With GGA-PBEsol, we obtain for hexagonal TiNi2Sb (titanium nickel antimonide) (space group #194) a cell volume per atom of 14.3 Å³ per atom.